First-principles data

formula  space group  case  functional  remark  result
K2GeSe3  P-1  Se on Ge's site  r2SCAN+rVV10 with HSE06 band edges  -  unpaired electrons (charge +2) 0.00; unpaired electrons (charge +1) 1; unpaired electrons (charge 0) 0.00; unpaired electrons (charge -1) 1; unpaired electrons (charge -2) 0.00
BiNiTm  No. 216  (110)-oriented surface, outermost layer BiNiTm, subsurface BiNiTm, from the bulk band edges  HSE06 hybrid DFT  4f levels left out  electron affinity 3.34 eV
Cr$_{4}$NiCuSe$_{8}$  No. 216  (110)-oriented surface, outermost layer half a layer of Cr$_{2}$Se$_{4}$, subsurface CuNiCr$_{2}$Se$_{4}$  r2SCAN meta-GGA  -  work function 5.38 eV
Na$_{3}$AsS$_{3}$  No. 198  arsenic interstitial (As$_{\mathrm{i}}$)  HSE06 hybrid DFT  -  transition level above valence band (+1/0) 1.67 eV; transition level below conduction band (+1/0) 1.77 eV; transition level above valence band (0/-1) 2.35 eV; transition level below conduction band (0/-1) 1.09 eV
pyrochlore La2Hf2O7  Fd-3m  neutral La vacancy, La-rich  r2SCAN meta-GGA  -  unrelaxed formation energy 15.63 eV; change of net moment 1 μB
orthorhombic perovskite InPrO$_{3}$  -  hydrogen interstitial defect (H$_{\mathrm{i}}$)  HSE06 hybrid DFT  4f levels left out  transition level above valence band (+1/-1) 3.86 eV; transition level below conduction band (+1/-1) 0.34 eV
Ga$_{2}$InAs$_{3}$  No. 9  arsenic antisite on the gallium site (As$_{\mathrm{Ga}}$), at (0.0, 0.42, -0.0), Wyckoff 4a  r2SCAN+rVV10 with HSE06 band edges  -  emission width at 300 K (electron capture at charge +2) 0.24 eV
SrPdAs  P63/mmc  (0001) surface, ending in half a plane of Sr over PdAs  r2SCAN meta-GGA  -  tensile surface stress averaged over directions -0.5 N/m
Au$_{2}$BaSb$_{2}$  No. 11  (11-2)-oriented surface, outermost layer Au, subsurface Sb  r2SCAN+rVV10  -  work function 4.00 eV
Mg$_{4}$Bi$_{2}$O$_{9}$  No. 165  (0001)-oriented surface, outermost layer Mg, subsurface 3 O, from the bulk band edges  r2SCAN meta-GGA  -  ionization potential 6.09 eV
ZnSb2O6  P42/mnm  N on O's site, site 4f at 0.31 0.31 0  r2SCAN with HSE06 band edges  -  transition level above valence band (0/-1) 2.47 eV; transition level below conduction band (0/-1) 0.30 eV
Al$_{2}$GaBiO$_{6}$  No. 15  (001)-oriented surface, outermost layer O, subsurface O and Al  r2SCAN meta-GGA  -  surface energy 0.96 J/m2
β-ZrNBr  -  vanadium substituting for zirconium  r2SCAN+rVV10 with HSE06 band edges  -  emission width at 300 K (hole capture at charge 0) 0.49 eV
PuCs$_{2}$As$_{2}$O$_{6}$  No. 12  -  r2SCAN+rVV10  -  formation energy -2.12 eV/atom
Zn$_{4}$Cu$_{2}$Sr$_{9}$O$_{14}$  No. 12  magnesium substituting for copper (Mg$_{\mathrm{Cu}}$)  r2SCAN with HSE06 band edges  further charges may be stable  transition level above valence band (+1/-1) 3.51 eV; transition level below conduction band (+1/-1) 0.12 eV
C  Fd-3m  Ge on C's site next to interstitial H  r2SCAN meta-GGA  Ge_C–H_i(0) is lower with its parts further apart  binding energy (positive if they attract) (Ge_C(0) + H_i(0) → Ge_C–H_i(0)) -0.36 eV
AgAlSiSe4  I-4  Se on Si's site  r2SCAN+rVV10 with HSE06 band edges  further charges may be stable  unpaired electrons (charge 0) 0.00; unpaired electrons (charge -1) 1; unpaired electrons (charge -2) 0.00; unpaired electrons (charge -3) 1
RuRhSr$_{2}$O$_{6}$  No. 148  (10-11)-oriented surface, outermost layer half a layer of Rh, subsurface O  r2SCAN meta-GGA  -  surface energy 1.40 J/m2
MnRh$_{0.75}$Pt$_{0.25}$  No. 221  random solid solution  r2SCAN meta-GGA  -  formation energy -0.49 eV/atom
SrNi$_{2}$As$_{2}$O$_{8}$  No. 148  (01-15)-oriented surface, outermost layer O, subsurface 2 O  r2SCAN+U  -  filled surface states above valence top 0.37 eV; empty surface states below conduction bottom 0.90 eV; tensile surface stress averaged over directions -0.1 N/m
ilmenite AgSbO3  R-3  (0001) surface, ending in Ag over 3 O  r2SCAN meta-GGA  -  outer atoms move out from slab middle (Ag) -0.28 Å
Sc4In2O9  P-3c1  interstitial H  r2SCAN with HSE06 band edges  -  transition level above valence band (+1/-1) 3.98 eV; transition level below conduction band (+1/-1) 1.45 eV
Y3Rh  Pnma  dilute Si solute  r2SCAN meta-GGA  it replaces Rh  heat of solution at saturation 0.36 eV; change of volume 5.5 Å³ per solute atom
ZnMg$_{2}$S$_{3}$  No. 9  missing zinc atom (v$_{\mathrm{Zn}}$)  r2SCAN with HSE06 band edges  further charges may be stable  emission width at 300 K (electron capture at charge -1) 0.43 eV
PrOBr  No. 129  praseodymium interstitial (Pr$_{\mathrm{i}}$)  DD-RSH-CAM  4f levels left out  transition level above valence band (+3/+2) 2.82 eV; transition level below conduction band (+3/+2) 3.60 eV; transition level above valence band (+2/+1) 3.94 eV; transition level below conduction band (+2/+1) 2.48 eV; transition level above valence band (+1/0) 4.52 eV; transition level below conduction band (+1/0) 1.90 eV
TiMoCu  P4/nmm  (001) surface, ending in Ti over Mo  r2SCAN meta-GGA  -  work function 3.39 eV
Zn$_{2}$CdO$_{3}$  No. 9  (33-1)-oriented surface, outermost layer O, subsurface CdZn$_{2}$O  r2SCAN meta-GGA  -  mean surface energy 1.05 J/m²; mean tensile surface stress averaged over directions -0.8 N/m
CeFe2Al10  Cmcm  (001) surface, ending in Al over Al and Fe2Al2 and, on the other side, ending in CeAl4 over Al  r2SCAN meta-GGA  -  mean surface energy 1.27 J/m²; mean tensile surface stress averaged over directions 1.2 N/m
Heusler InAg$_{2}$Sc  -  (110)-oriented surface, outermost layer InAg2Sc, subsurface InAg2Sc  r2SCAN meta-GGA  -  work function 4.15 eV
Ta$_{2}$Bi$_{2}$SrO$_{9}$  No. 41  (100)-oriented surface, outermost layer half a layer of O, subsurface SrBi$_{2}$Ta$_{2}$O$_{3}$, from the bulk band edges  r2SCAN meta-GGA  -  ionization potential 7.17 eV
cubic VSrO$_{3}$  No. 221  -  r2SCAN meta-GGA  -  calculated band gap 0.00 eV
TiSr$_{2}$O$_{3}$F$_{2}$  No. 129  praseodymium substituting for strontium (Pr$_{\mathrm{Sr}}$), growth environment most conducive to this defect, lattice site 2c (0.25, 0.25, 0.4)  r2SCAN with HSE06 band edges  further charges may be stable  formation energy with Fermi level in mid gap -0.97 eV